Calculated properties

- LiPd$_{3}$H$_{4}$ in Pbam: DFT-PBEsol Allen–Dynes logarithmic average frequency 25.9 meV, λ$_{L}$ (clean limit) 56 nm, ξ$_{clean}$ 40 nm, Fermi-surface variation of the superconducting energy gap Δ 68 %, twice the first moment of the Eliashberg function α²F(ω) 2851 meV²
- FeIrSb5Te in C2/m, No. 12, (101) slab, NSP calculation: DFT (r2SCAN) (remark: may be polar) surface energy γ 1.0 J m-2